DFT results

Within r²SCAN with HSE06 band edges, ZrSi2 on CdS(0001) (remark: this method failed a lab check: a barrier's change between two contacts on one III–V crystal; this method failed a lab check: a barrier's change between two nitrides or other such compounds on Si or Ge) is found to have an electron barrier of -0.16 eV and a hole barrier of 2.32 eV. Within r²SCAN with HSE06 band edges, Rh on AlGaSb2(110) (remark: this method failed a lab check: a barrier's change between two contacts on one III–V crystal; this method failed a lab check: a barrier's change between two nitrides or other such compounds on Si or Ge) is found to have an electron barrier of 0.47 eV and a hole barrier of 0.38 eV. Within r²SCAN+rVV10 with HSE06 band edges, tetragonal ScPO4(100) contacted by hexagonal Cr2AlC(10-10) (remark: this method failed a lab check: a barrier's change between two metals on one substrate) is found to have an electron barrier of 1.84 eV and a hole barrier of 4.87 eV. Within r²SCAN+rVV10 with HSE06 band edges, orthorhombic Ta3N5(001) contacted by tetragonal CoPt(100) (remark: this method failed a lab check: a barrier's change between two metals on one substrate) is found to have an electron barrier of 0.46 eV and a hole barrier of 1.78 eV. I4/mmm NbGa3(101) on P63/mmc AgCoO2(0001) was studied in r²SCAN+rVV10 with HSE06 band edges (remark: this method failed a lab check: a barrier's change between two metals on one substrate), where its electron barrier equals 1.07 eV and its hole barrier equals 1.72 eV. Within r²SCAN with HSE06 band edges, the 3C-SiC(001)/EuSi2 interface (remark: this method failed its lab check) is found to have an electron barrier of 0.06 eV and a hole barrier of 2.16 eV. Within r²SCAN+rVV10 with HSE06 band edges, tetragonal ZrSiO4(110) contacted by rhombohedral PtCoO2(11-20) (remark: this method failed a lab check: a barrier's change between two metals on one substrate) is found to have an electron barrier of 1.94 eV and a hole barrier of 4.55 eV. LuSi on Si(001), with segregated Al was studied in r²SCAN with HSE06 band edges (remark: this method failed its lab check), where its electron barrier equals 0.30 eV and its hole barrier equals 0.82 eV. Within r²SCAN+rVV10 with HSE06 band edges, P4/mbm YB4(100) on P-6m2 InSe(0001) (remark: this method failed a lab check: a barrier's change between two metals on one substrate) is found to have an electron barrier of 0.80 eV and a hole barrier of 0.30 eV. the Mo(110)–LaAlO3(10−10) interface was studied in r²SCAN+rVV10 with HSE06 band edges, where its electron barrier equals 1.58 eV. Yb3Si5 on AlGaN2(000-1) was studied in r²SCAN with HSE06 band edges (remark: this method failed its lab check), where its electron barrier equals 1.78 eV and its hole barrier equals 2.40 eV. Within r²SCAN with HSE06 band edges, the Si(001)/Ti5Si3 interface (remark: this method failed its lab check) is found to have an electron barrier of 0.26 eV and a hole barrier of 0.86 eV. Within DFT-HSE06, O in place of N at the interface of Pt(311) on GaN(10-10) (2.02×10¹⁴ per cm²) (remark: a lone dopant may differ; an idealized interface; the same calculation in r2SCAN failed its lab check on Si and Ge) is found to have an electron barrier of 1.37 eV and a hole barrier of 1.82 eV. monoclinic HfS3(001) contacted by tetragonal TaRu(101) was studied in r²SCAN+rVV10 with HSE06 band edges (remark: this method failed a lab check: a barrier's change between two metals on one substrate), where its electron barrier equals 0.02 eV and its hole barrier equals 1.92 eV. cubic Si(100) contacted by orthorhombic CuSe2(101) was studied in r²SCAN+rVV10 with HSE06 band edges (remark: this method failed a lab check: a barrier's change between two metals on one substrate), where its electron barrier equals 0.46 eV and its hole barrier equals 0.66 eV. the RuAl(110)–NaCl(110) interface was studied in r²SCAN+rVV10 with HSE06 band edges, where its electron barrier equals 2.73 eV. Ni2In on β-Ga2O3(001) was studied in r²SCAN with HSE06 band edges (remark: this method failed its lab check), where its electron barrier equals 1.24 eV and its hole barrier equals 2.94 eV. orthorhombic Rh2S3(100) contacted by cubic LaS(100) was studied in r²SCAN+rVV10 with HSE06 band edges (remark: this method failed a lab check: a barrier's change between two metals on one substrate), where its electron barrier equals 0.50 eV and its hole barrier equals 0.64 eV. the InGaAs2(110)/TiOs interface was studied in r²SCAN with HSE06 band edges (remark: this method failed its lab check), where its electron barrier equals -0.32 eV and its hole barrier equals 0.84 eV. As measured, the interface of SiO2 with SiC (3C) has a conduction band offset of 3.7 eV (SiO2's edge is the higher) and a valence band offset of 2.9 eV (SiC's edge is the higher). the SiO2/3C-SiC insulator-semiconductor interface was studied in r²SCAN with hybrid band edges (remark: a learned potential made the glass; this method failed its lab check), where its electron barrier equals 3.473 eV and its hole barrier equals 4.136 eV. Within r²SCAN+rVV10 with HSE06 band edges, rhombohedral CuRhO2(01-12) contacted by hexagonal NiAs(10-10) (remark: this method failed a lab check: a barrier's change between two metals on one substrate) is found to have an electron barrier of 1.25 eV and a hole barrier of 1.04 eV. tetragonal CuGaTe2(110) contacted by cubic V3Sb(110) was studied in r²SCAN+rVV10 with HSE06 band edges (remark: this method failed a lab check: a barrier's change between two metals on one substrate), where its electron barrier equals 0.73 eV and its hole barrier equals 0.47 eV. Within r²SCAN with HSE06 band edges, the β-Ga2O3(100)/YS interface (remark: this method failed its lab check) is found to have an electron barrier of 0.06 eV and a hole barrier of 4.13 eV. cubic BAs(110) contacted by cubic LaSb(100) was studied in r²SCAN+rVV10 with HSE06 band edges (remark: this method failed a lab check: a barrier's change between two metals on one substrate), where its electron barrier equals 1.30 eV and its hole barrier equals 0.45 eV.